formula & case & method & remark & result \\
\hline
1L-NbOI$_{2}$ (NbOI$_{2}$-type) & strain of +4% along the metal-oxygen chains, halogen-bridged lattice constant held, relaxed from polar initial positions & r2SCAN+rVV10 & not checked against measurements & smallest Nb-O separation for Nb atoms having 6 neighbors 1.78 angstrom; longest Nb-O distance for 6-coordinate Nb 2.27 angstrom; smallest Nb-I separation for Nb atoms having 6 neighbors 2.78 angstrom; longest Nb-I distance for 6-coordinate Nb 2.89 angstrom \\
gaseous NbO(OH)(OiPr)2⁻ & doublet, anion of: hydroxodiisopropoxooxoniobium & ωB97X-D3(BJ) & - & shortest centre–ligand Nb–O bond distance 1.749 angstrom; max. central atom-ligand distance d(Nb-O) 2.018 angstrom; smallest O–Nb–O bond angle 95 deg; maximum O–Nb–O valence angle 132 deg \\